## WCr3O8 (space group Cmmm), (001)-plane biaxial strain: +0.8%
DFT-PBE results
average DOS within approximately ±0.4 eV of the Fermi level: 0.246 states/eV per atom
near-E_F spin polarization: 81.36 %
largest local spin magnetic moment μ_spin: 2.705 μB

## VSbO2Se2 (space group Cmmm)
DFT-PBE results
remark: doubtful: the average over energy may be far from the value at the Fermi level itself, and can even change the other way
average DOS within approximately ±0.4 eV of the Fermi level: 0.523 states/eV per atom

## MnPO4 (space group Cmcm), (001)-plane biaxial strain: +2%
DFT-PBEsol results
average DOS within approximately ±0.4 eV of the Fermi level: 0.147 states/eV per atom
near-E_F spin polarization: 99.94 %
largest local spin magnetic moment μ_spin: 3.208 μB

## MgNi2O4 (space group Fd-3m)
r²SCAN+rVV10 results
average DOS within approximately ±0.4 eV of the Fermi level: 0.444 states/eV per atom
near-E_F spin polarization: 99.94 %
largest local spin magnetic moment μ_spin: 0.977 μB

## HfZr2Ti3N6 (space group C2/m), (001)-plane biaxial strain: -0.5%
DFT-r2SCAN results
average DOS within approximately ±0.4 eV of the Fermi level: 0.417 states/eV per atom
energy difference ΔE with respect to the unstrained lattice: 1.080 meV per atom
average in-plane stress (tensile positive): -2.929 GPa

## Al2NCl (space group P3m1), at 8 GPa
DFT-r2SCAN results
remark: doubtful
average DOS within approximately ±0.4 eV of the Fermi level: 0.148 states/eV per atom

## MgTi4O8 (space group R-3m), (0001)-plane biaxial strain: +0.5%
GFN1-xTB (tight binding) results
average DOS within approximately ±0.4 eV of the Fermi level: 0.643 states/eV per atom
energy difference ΔE with respect to the unstrained lattice: 0.374 meV per atom
average in-plane stress (tensile positive): 1.189 GPa

## Ag6AsPO8 (space group P23), 4 GPa
DFT-PBEsol results
remark: doubtful
average DOS within approximately ±0.4 eV of the Fermi level: 0.079 states/eV per atom

## Ru4IrCu3Al6 (space group Amm2), +1.5% biaxial (001) strain at constant perpendicular cell length
DFT-r2SCAN results
average DOS within approximately ±0.4 eV of the Fermi level: 0.469 states/eV per atom
energy difference ΔE with respect to the unstrained lattice: 8.371 meV per atom
average in-plane stress (tensile positive): 6.563 GPa

## In5Au2Sb7 (space group R3m)
AM05 results
average DOS within approximately ±0.4 eV of the Fermi level: 0.300 states/eV per atom

## Ni4GeS8 (space group F-43m)
RPBE results
average DOS within approximately ±0.4 eV of the Fermi level: 0.652 states/eV per atom

## Hf3NbO8 (space group Pm-3m)
r²SCAN+rVV10 results
remark: doubtful
average DOS within approximately ±0.4 eV of the Fermi level: 0.331 states/eV per atom

## Ba2YCu3O8 (space group P4/mmm), (100)-plane biaxial strain: +1.5%
DFT-r2SCAN results
average DOS within approximately ±0.4 eV of the Fermi level: 0.473 states/eV per atom
energy difference ΔE with respect to the unstrained lattice: 2.891 meV per atom
average in-plane stress (tensile positive): 2.720 GPa

## Li2Pd2PtSN8 (space group C2/m), +2.25% shear strain between [010] and [001]
DFT-PBE results
average DOS within approximately ±0.4 eV of the Fermi level: 0.570 states/eV per atom
energy difference ΔE with respect to the unstrained lattice: 0.729 meV per atom
σ_shear: 0.953 GPa

## VNb2TaO8 (space group Pm), under +4.5% shear between [010] and [100]
DFT-PBEsol results
average DOS within approximately ±0.4 eV of the Fermi level: 0.483 states/eV per atom
near-E_F spin polarization: 33.95 %
largest local spin magnetic moment μ_spin: 1.770 μB
energy difference ΔE with respect to the unstrained lattice: 6.586 meV per atom
σ_shear: 4.127 GPa

## InVSe4 (space group P2_1/c), uniaxially strained by +1% along [010], zero transverse strain
DFT-PBEsol results
average DOS within approximately ±0.4 eV of the Fermi level: 0.535 states/eV per atom
near-E_F spin polarization: 14.31 %
largest local spin magnetic moment μ_spin: 1.486 μB
energy difference ΔE with respect to the unstrained lattice: 0.854 meV per atom
uniaxial stress σ (positive in tension): 1.342 GPa

## LiMn2O3 (space group C2/c), +2% biaxial strain in the (100) plane
DFT-PBEsol results
remark: not the ground state
average DOS within approximately ±0.4 eV of the Fermi level: 0.376 states/eV per atom
near-E_F spin polarization: -5.24 %
largest local spin magnetic moment μ_spin: 3.587 μB
energy difference ΔE with respect to the unstrained lattice: 6.882 meV per atom
average in-plane stress (tensile positive): 5.471 GPa

## HfZrNbN3 (space group P-3m1), (0001)-plane biaxial strain: -1.5%
DFT-PBEsol results
average DOS within approximately ±0.4 eV of the Fermi level: 0.330 states/eV per atom
energy difference ΔE with respect to the unstrained lattice: 7.686 meV per atom
average in-plane stress (tensile positive): -7.032 GPa

## Co4Pt2TiNiAl8 (space group Imm2)
DFT-PBE results
average DOS within approximately ±0.4 eV of the Fermi level: 0.546 states/eV per atom

## ScCoSi (space group Pnma), uniaxially strained by -2.25% along [100], zero transverse strain
DFT-PBEsol results
remark: doubtful: the average over energy may be far from the value at the Fermi level itself, and can even change the other way
average DOS within approximately ±0.4 eV of the Fermi level: 0.535 states/eV per atom

## AuCuSn2 (space group P3m1)
DFT-PBEsol results
average DOS within approximately ±0.4 eV of the Fermi level: 0.337 states/eV per atom

## HfTa3Si4 (space group Pmma)
DFT-r2SCAN results
average DOS within approximately ±0.4 eV of the Fermi level: 0.362 states/eV per atom

## InAs (space group Cmcm)
PBE+D3 results
average DOS within approximately ±0.4 eV of the Fermi level: 0.397 states/eV per atom
ΔE (vs. P4/mmm phase): -190.1 meV per atom

## ordered Zr0.5Ti0.5Ge (space group Pmmn)
WC results
average DOS within approximately ±0.4 eV of the Fermi level: 0.466 states/eV per atom